Calculated properties

Al3NO3 (R-3m), C substituting for N, 1 in 4; PBE+D3(BJ); M$_{tot}$ per cell 1 Bohr magnetons; maximum local spin moment 0.360 Bohr magnetons